First-principles data

Task: estimate the r2SCAN meta-GGA result for monoclinic Ge1 N8 Si2 Sn3 in Pm, monoclinic.
Answer: theoretical E_g 1.76 eV

Q: What does r2SCAN meta-GGA give for B1 aluminum nitride(110) surface (10.0 Å film)?
A: The surface energy γ is 3.57 J m⁻².

Task: estimate the r2SCAN meta-GGA result for the (100) surface plane of tetragonal yttrium oxytelluride (Y₂O₂Te) in I4/mmm, tetragonal (7.8 Å film).
Answer: valence band maximum below the vacuum level 2.96 eV

Task: estimate the DFT (PBEsol) result for trigonal Ca1 Mn2 P2(112̄0) surface in P3̄m1, trigonal (5.6 Å film).
Answer: work function 3.53 eV